Relaxed structures from a DFT study of Zn on S's site in free-standing monolayer 2H-WS2

They can include metastable forms and reference structures, such as a clean host or a free molecule. Learned potentials proposed many of the starting structures, and made any amorphous part.

A slab (S71W36Zn, charge +2), relaxed in rev-vdW-DF2:
108
Lattice="19.0394 0 0 -9.5197 16.4886 0 0 0 19" pbc="T T F"
S 0 1.832 7.68
S 6.345 1.84 7.747
S 12.695 1.84 7.747
S 3.176 1.855 7.705
S 15.864 1.855 7.704
S -1.607 4.571 7.704
S 1.608 4.57 7.705
S 4.765 4.583 7.75
S 14.274 4.583 7.749
S -3.179 7.323 7.747
S 0 7.319 7.745
S 3.179 7.322 7.747
S -1.589 10.072 7.744
S 1.59 10.072 7.744
S -6.354 12.822 7.747
S -3.178 12.824 7.744
S 0 12.824 7.745
S 3.178 12.824 7.744
S 6.355 12.822 7.747
S 9.52 12.818 7.75
S -7.951 15.559 7.705
S -4.768 15.577 7.745
S -1.588 15.577 7.744
S 1.589 15.577 7.744
S 4.768 15.577 7.745
S 7.952 15.559 7.704
S 9.52 1.837 7.751
S 7.935 4.583 7.751
S 11.105 4.583 7.751
S 6.35 7.328 7.752
S 9.52 7.328 7.753
S 12.69 7.328 7.751
S -4.764 10.074 7.751
S 4.765 10.073 7.751
S 7.935 10.073 7.751
S 11.105 10.073 7.751
W 0 0.018 9.253
W 3.133 0.023 9.294
W 6.342 0.007 9.32
W 9.52 0.002 9.323
W 12.698 0.007 9.319
W 15.907 0.023 9.294
W -1.571 2.739 9.252
W 1.571 2.739 9.253
W 4.752 2.751 9.323
W 7.93 2.751 9.328
W 11.11 2.751 9.328
W 14.288 2.751 9.323
W 0 5.449 9.294
W 3.172 5.487 9.323
W 6.351 5.498 9.329
W 9.52 5.497 9.331
W 12.689 5.498 9.329
W 15.868 5.487 9.323
W -1.59 8.237 9.319
W 1.59 8.237 9.32
W 4.761 8.24 9.328
W 7.934 8.244 9.331
W 11.106 8.244 9.331
W 14.278 8.24 9.328
W -3.175 10.991 9.323
W 0 10.988 9.319
W 3.175 10.991 9.323
W 6.351 10.993 9.328
W 9.52 10.988 9.329
W 12.689 10.993 9.328
W -4.768 13.741 9.32
W -1.591 13.743 9.319
W 1.591 13.743 9.319
W 4.768 13.741 9.319
W 7.94 13.746 9.323
W 11.1 13.746 9.323
S 3.13 1.829 10.875
S 6.339 1.831 10.9
S 9.52 1.832 10.901
S 12.7 1.831 10.9
S 15.909 1.828 10.875
S -1.562 4.545 10.875
S 1.562 4.544 10.875
S 4.762 4.581 10.901
S 7.934 4.58 10.907
S 11.106 4.58 10.907
S 14.278 4.581 10.901
S -3.169 7.322 10.9
S 0 7.296 10.879
S 3.169 7.322 10.9
S 6.347 7.328 10.908
S 9.52 7.328 10.908
S 12.693 7.328 10.907
S -4.76 10.076 10.901
S -1.585 10.071 10.896
S 1.585 10.071 10.896
S 4.76 10.076 10.901
S 7.933 10.076 10.907
S 11.107 10.076 10.907
S -6.349 12.831 10.9
S -3.177 12.828 10.896
S 0 12.824 10.892
S 3.177 12.829 10.896
S 6.35 12.831 10.9
S 9.52 12.823 10.901
S -7.952 15.611 10.875
S -4.788 15.588 10.879
S -1.592 15.574 10.896
S 1.592 15.574 10.896
S 4.788 15.589 10.879
S 7.951 15.612 10.875
Zn -0.004 1.831 11.32

A slab (S71W36Zn, charge +1, net moment 1 μB), relaxed in rev-vdW-DF2:
108
Lattice="19.0394 0 0 -9.5197 16.4886 0 0 0 19" pbc="T T F"
S 1.606 4.611 7.737
S 7.92 15.542 7.738
S 0.013 1.828 7.766
S 3.187 1.84 7.759
S 6.35 1.837 7.8
S 9.524 1.836 7.809
S 12.702 1.84 7.807
S 15.878 1.852 7.778
S -1.595 4.554 7.784
S 4.774 4.584 7.789
S 7.944 4.58 7.803
S 11.116 4.58 7.812
S 14.288 4.576 7.818
S -3.175 7.314 7.812
S -0.005 7.328 7.793
S 3.181 7.34 7.783
S 6.356 7.33 7.794
S 9.53 7.325 7.807
S 12.699 7.322 7.815
S -4.762 10.071 7.813
S -1.595 10.075 7.802
S 1.582 10.08 7.79
S 4.761 10.077 7.79
S 7.939 10.071 7.796
S 11.112 10.07 7.807
S -6.353 12.823 7.806
S -3.183 12.826 7.807
S -0.009 12.827 7.799
S 3.167 12.825 7.789
S 6.342 12.813 7.784
S 9.524 12.815 7.795
S -7.941 15.564 7.767
S -4.773 15.579 7.808
S -1.593 15.577 7.804
S 1.582 15.578 7.799
S 4.754 15.574 7.788
W 15.889 0 9.346
W -1.553 2.712 9.342
W 1.6 2.806 9.297
W 0.014 5.471 9.349
W 9.462 16.464 9.301
W 3.137 0.025 9.359
W 6.339 0.008 9.378
W 9.517 0.002 9.38
W 12.694 0.002 9.373
W 11.114 2.748 9.387
W 14.296 2.742 9.388
W 4.756 2.756 9.366
W 7.933 2.751 9.382
W -3.159 5.481 9.39
W 3.179 5.506 9.355
W 6.354 5.501 9.372
W 9.526 5.495 9.385
W 12.7 5.492 9.393
W -4.756 8.237 9.391
W -1.587 8.24 9.377
W 1.591 8.245 9.363
W 4.764 8.246 9.366
W 7.938 8.243 9.376
W 11.111 8.241 9.387
W -3.177 10.993 9.383
W -0.003 10.991 9.372
W 3.172 10.993 9.365
W 6.348 10.989 9.367
W 9.52 10.987 9.376
W 12.69 10.994 9.386
W -4.772 13.744 9.381
W -1.594 13.744 9.379
W 1.585 13.742 9.37
W 4.76 13.736 9.361
W 7.926 13.734 9.358
W 11.095 13.746 9.372
S 15.913 1.805 10.939
S 3.131 1.851 10.929
S -1.54 4.538 10.936
S 1.587 4.585 10.929
S 4.761 4.589 10.939
S 0.007 7.31 10.933
S 3.176 7.331 10.938
S 6.347 7.331 10.948
S 1.587 10.074 10.942
S 4.759 10.077 10.942
S 7.93 10.076 10.95
S -0.001 12.825 10.947
S 3.174 12.825 10.941
S 6.342 12.822 10.939
S 9.511 12.823 10.944
S -7.976 15.614 10.929
S -4.788 15.591 10.941
S 1.589 15.571 10.949
S 4.775 15.574 10.93
S 7.921 15.576 10.931
S 6.335 1.839 10.952
S 9.52 1.832 10.957
S 12.703 1.824 10.958
S 7.933 4.583 10.956
S 11.11 4.577 10.965
S 14.29 4.572 10.967
S -3.161 7.32 10.962
S 9.52 7.328 10.959
S 12.697 7.326 10.967
S -4.76 10.076 10.961
S -1.584 10.074 10.953
S 11.104 10.077 10.96
S -6.359 12.835 10.957
S -3.18 12.83 10.956
S -1.595 15.576 10.954
Zn 0.151 1.769 11.263

A slab (S71W36Zn, net moment 2 μB), relaxed in rev-vdW-DF2:
108
Lattice="19.0394 0 0 -9.5197 16.4886 0 0 0 19" pbc="T T F"
S 0 1.832 7.837
S 3.191 1.831 7.793
S 6.351 1.833 7.825
S 9.52 1.833 7.831
S 12.689 1.833 7.825
S 15.849 1.831 7.793
S -1.595 4.597 7.793
S 1.594 4.597 7.793
S 4.763 4.582 7.827
S 7.934 4.581 7.831
S 11.105 4.581 7.831
S 14.276 4.582 7.827
S -3.177 7.332 7.825
S 0 7.329 7.826
S 3.177 7.332 7.825
S 6.348 7.329 7.831
S 9.52 7.328 7.833
S 12.692 7.329 7.831
S -4.761 10.076 7.831
S -1.587 10.078 7.827
S 1.587 10.078 7.827
S 4.761 10.076 7.831
S 7.933 10.075 7.831
S 11.107 10.075 7.831
S -6.345 12.82 7.825
S -3.173 12.823 7.827
S 0 12.825 7.829
S 3.173 12.824 7.827
S 6.346 12.82 7.825
S 9.52 12.82 7.827
S -7.923 15.558 7.794
S -4.759 15.572 7.826
S -1.585 15.572 7.827
S 1.586 15.573 7.827
S 4.76 15.572 7.826
S 7.923 15.558 7.794
W 3.16 0.008 9.386
W 6.347 0.001 9.4
W 9.52 -0.001 9.404
W 12.692 0.002 9.401
W 15.88 0.008 9.386
W 4.76 2.746 9.396
W 7.932 2.748 9.406
W 11.107 2.748 9.406
W 14.279 2.745 9.396
W 1.619 2.767 9.352
W 17.421 2.767 9.353
W -3.171 5.498 9.396
W 0 5.481 9.386
W 3.171 5.498 9.396
W 6.348 5.497 9.405
W 9.52 5.496 9.407
W 12.692 5.497 9.405
W -4.76 8.244 9.406
W -1.589 8.245 9.4
W 1.588 8.245 9.4
W 4.76 8.244 9.406
W 7.933 8.244 9.408
W 11.107 8.244 9.408
W -6.347 10.993 9.406
W -3.173 10.993 9.404
W 0 10.992 9.403
W 3.173 10.993 9.404
W 6.347 10.993 9.406
W 9.52 10.991 9.405
W -7.93 13.742 9.396
W -4.761 13.739 9.401
W -1.587 13.741 9.403
W 1.588 13.741 9.403
W 4.761 13.739 9.401
W 7.931 13.742 9.396
W 9.52 16.452 9.353
S 3.154 1.83 10.966
S 6.342 1.831 10.977
S 9.52 1.831 10.98
S 12.698 1.831 10.977
S 15.886 1.83 10.966
S -1.575 4.565 10.966
S 1.575 4.565 10.966
S 4.757 4.579 10.973
S 7.932 4.579 10.982
S 11.107 4.579 10.982
S 14.282 4.579 10.973
S -3.17 7.325 10.978
S 0 7.317 10.966
S 3.17 7.325 10.977
S 6.345 7.328 10.982
S 9.52 7.328 10.983
S 12.694 7.327 10.982
S -4.759 10.077 10.98
S -1.586 10.075 10.978
S 1.586 10.075 10.978
S 4.759 10.077 10.98
S 7.933 10.078 10.982
S 11.106 10.077 10.982
S -6.348 12.829 10.978
S -3.174 12.826 10.978
S 0 12.825 10.978
S 3.175 12.827 10.979
S 6.348 12.829 10.978
S 9.52 12.827 10.973
S -7.941 15.591 10.966
S -4.77 15.579 10.966
S -1.589 15.573 10.979
S 1.589 15.573 10.978
S 4.771 15.579 10.966
S 7.941 15.591 10.967
Zn 0.001 1.834 11.207

A slab (S71W36Zn, charge -1, net moment 1 μB), relaxed in rev-vdW-DF2:
108
Lattice="19.0394 0 0 -9.5197 16.4886 0 0 0 19" pbc="T T F"
S 3.213 1.824 7.832
S 15.832 1.818 7.824
S 1.599 4.617 7.833
S 7.904 15.551 7.825
S 0.009 1.838 7.897
S 6.363 1.83 7.857
S 9.523 1.83 7.865
S 12.684 1.829 7.86
S -1.581 4.582 7.851
S 4.774 4.589 7.855
S 7.944 4.583 7.865
S 11.112 4.581 7.87
S 14.284 4.58 7.87
S -3.172 7.325 7.872
S -0.001 7.326 7.868
S 3.179 7.343 7.858
S 6.354 7.336 7.865
S 9.527 7.333 7.873
S 12.698 7.33 7.876
S -4.761 10.076 7.879
S -1.591 10.074 7.872
S 1.582 10.077 7.865
S 4.76 10.08 7.866
S 7.937 10.081 7.87
S 11.11 10.081 7.877
S -6.349 12.828 7.873
S -3.177 12.822 7.872
S -0.007 12.82 7.867
S 3.163 12.818 7.86
S 6.34 12.819 7.861
S 9.521 12.829 7.871
S -7.929 15.577 7.851
S -4.761 15.572 7.867
S -1.588 15.567 7.864
S 1.576 15.566 7.86
S 4.74 15.561 7.85
W 3.175 0.022 9.432
W 6.351 0 9.438
W 4.778 2.748 9.423
W 7.939 2.748 9.439
W 11.107 2.745 9.441
W 14.275 2.734 9.433
W 17.393 2.715 9.399
W 1.662 2.789 9.393
W -3.162 5.49 9.439
W 0.019 5.485 9.432
W 3.182 5.511 9.423
W 6.356 5.502 9.435
W 9.526 5.497 9.444
W 12.697 5.493 9.446
W -1.585 8.242 9.446
W 1.589 8.247 9.438
W 4.763 8.249 9.44
W 7.937 8.249 9.444
W -0.002 10.99 9.444
W 3.168 10.992 9.44
W 6.344 10.995 9.442
W 9.519 10.998 9.447
W -4.761 13.742 9.446
W -1.589 13.739 9.444
W 1.58 13.737 9.438
W 4.749 13.734 9.433
W 7.919 13.745 9.434
W -7.933 13.754 9.44
W -0.003 16.485 9.44
W 3.162 16.483 9.432
W 6.332 16.482 9.416
W 9.464 16.456 9.399
W -4.754 8.242 9.452
W 11.111 8.247 9.45
W -6.346 10.999 9.452
W -3.173 10.993 9.45
S 3.179 1.847 11.009
S 6.35 1.833 11.011
S 9.521 1.829 11.015
S 12.692 1.823 11.012
S 15.868 1.803 11.013
S -1.565 4.533 11
S 1.603 4.575 11.009
S 4.766 4.583 10.999
S 7.936 4.581 11.014
S 11.11 4.576 11.019
S 14.288 4.569 11.012
S -3.164 7.316 11.023
S 0.006 7.317 11.01
S 3.176 7.33 11.012
S 6.349 7.33 11.014
S 9.522 7.33 11.02
S 12.697 7.325 11.024
S -4.759 10.077 11.026
S -1.585 10.073 11.023
S 1.585 10.074 11.017
S 4.758 10.079 11.016
S 7.932 10.082 11.019
S 11.105 10.082 11.024
S -6.352 12.839 11.023
S -3.175 12.827 11.023
S -0.002 12.823 11.017
S 3.168 12.823 11.014
S 6.338 12.829 11.013
S 9.515 12.839 11.012
S -7.962 15.616 11
S -4.766 15.583 11.009
S -1.589 15.572 11.017
S 1.582 15.568 11.013
S 4.752 15.568 11
S 7.91 15.591 11.013
Zn 0.056 1.869 11.176

A slab (S71W36Zn, charge -2), relaxed in rev-vdW-DF2:
108
Lattice="19.0394 0 0 -9.5197 16.4886 0 0 0 19" pbc="T T F"
S 0 1.832 7.946
S 3.206 1.814 7.864
S 6.356 1.827 7.891
S 9.52 1.829 7.898
S 12.683 1.827 7.891
S 15.835 1.814 7.865
S -1.587 4.617 7.864
S 1.586 4.616 7.865
S 4.762 4.581 7.893
S 7.934 4.579 7.9
S 11.105 4.579 7.9
S 14.278 4.581 7.893
S -3.174 7.339 7.891
S 0 7.342 7.886
S 3.174 7.339 7.89
S 6.346 7.33 7.9
S 9.52 7.328 7.903
S 12.694 7.33 7.9
S -4.758 10.078 7.898
S -1.586 10.084 7.893
S 1.586 10.083 7.893
S 4.757 10.078 7.898
S 7.931 10.076 7.9
S 11.108 10.076 7.9
S -6.338 12.818 7.891
S -3.167 12.822 7.894
S 0 12.825 7.895
S 3.167 12.822 7.894
S 6.337 12.818 7.891
S 9.52 12.823 7.893
S -7.902 15.555 7.865
S -4.748 15.566 7.886
S -1.581 15.568 7.894
S 1.581 15.568 7.894
S 4.748 15.566 7.886
S 7.901 15.554 7.864
W 1.65 2.783 9.426
W 17.391 2.785 9.426
W 9.519 16.416 9.426
W 4.767 2.736 9.457
W 7.934 2.744 9.473
W 11.105 2.744 9.473
W 14.273 2.736 9.457
W -3.166 5.508 9.457
W -0.001 5.508 9.454
W 3.166 5.508 9.457
W 6.345 5.495 9.47
W 9.52 5.494 9.475
W 12.694 5.495 9.47
W -4.757 8.248 9.473
W 4.756 8.247 9.473
W 7.931 8.245 9.475
W 11.108 8.245 9.475
W -1.585 8.255 9.466
W 1.585 8.255 9.466
W -6.342 10.994 9.473
W -3.169 10.995 9.472
W 0 10.996 9.471
W 3.169 10.995 9.472
W 6.342 10.993 9.473
W 9.52 10.994 9.47
W -7.919 13.741 9.457
W -4.75 13.736 9.466
W -1.584 13.739 9.471
W 1.584 13.739 9.471
W 4.75 13.736 9.466
W 7.919 13.74 9.457
W -6.336 16.483 9.454
W -3.165 16.483 9.466
W 0 16.484 9.472
W 3.165 16.483 9.466
W 6.337 16.482 9.454
S 3.158 1.828 11.036
S 6.343 1.826 11.043
S 9.52 1.828 11.048
S 12.696 1.826 11.043
S 15.882 1.829 11.035
S -1.576 4.569 11.036
S 1.576 4.568 11.035
S 4.75 4.575 11.03
S 7.93 4.578 11.046
S 11.11 4.578 11.046
S 14.289 4.575 11.03
S -3.166 7.329 11.043
S 0 7.33 11.035
S 3.166 7.329 11.043
S 6.343 7.326 11.046
S 9.52 7.328 11.048
S 12.697 7.326 11.046
S -4.756 10.078 11.048
S -1.585 10.079 11.047
S 1.585 10.079 11.047
S 4.756 10.078 11.048
S 7.933 10.081 11.047
S 11.107 10.081 11.047
S -6.343 12.831 11.043
S -3.17 12.825 11.047
S 0 12.824 11.047
S 3.17 12.825 11.047
S 6.342 12.83 11.043
S 9.52 12.836 11.031
S -7.938 15.588 11.035
S -4.759 15.572 11.035
S -1.586 15.57 11.047
S 1.586 15.57 11.047
S 4.759 15.572 11.035
S 7.937 15.587 11.036
Zn 0 1.832 11.136
